Al2Au in Fm-3m, one Cl atom captured by the Al monovacancy, chlorine with 4 Au and 6 Al in its coordination shell; r²SCAN; d_min(Cl-Au): 2.75 angstrom; d_min(Cl-Al): 3.11 angstrom; off-centre distance of chlorine from the closest ideal aluminum site (vacated): 0.00 angstrom
3-cation-layer rutile (P42/mnm) TiO2(001) slab in vacuum, bare surfaces, constrained to its original symmetry; r2SCAN+rVV10 (remark: not checked against measurements; keeps its phase only while its symmetry is held; the k-mesh can miss a band edge); electron affinity measured from the bulk EC to the mean of the two surface vacuum levels: 3.61 eV
silver subfluoride (Ag2F) in P-3m1; RPBE + Boltzmann transport with electron-phonon scattering (remark: the same calculation in r2SCAN missed its lab check on Hall coefficients for a constant mean free path; so anisotropic that a polycrystal's value can lie far from the mean); ordinary Hall effect (OHE) coefficient in a weak a-axis magnetic field at 295 K (negative for electrons): -6.10 ×10⁻¹⁰ m³/C; 295 K low-field ordinary Hall coefficient (B along c, electrons negative, holes positive): -2.82 ×10⁻¹⁰ m³/C; ordinary RH at 295 K (low-field limit, directional average, negative if electron-like): -5.01 ×10⁻¹⁰ m³/C; phonon-limited μH at 295 K (from directional averages): 17 cm²/(V s)
OH-terminated α-cristobalite SiO2(101) bearing 4.9 single Si–OH groups per square nanometer, surface O atom (bonded to Si, and to Ru of the adsorbate; accepting an H bond from O; 0.4 Å below the adsorbate-free surface's top heavy atom) beside the adsorbed product of the step O-H* + RuCp2 → O-Ru(C5H5)* + CpH, surface concentration Γ = 0.61 nm⁻²; r2SCAN+rVV10 (remark: the product may have lower forms); length of the O–Si bond: 1.59 angstrom; substrate–adsorbate bond distance d(O–Ru): 2.06 angstrom; d(H···A) of the H-bond accepted from O: 2.10 angstrom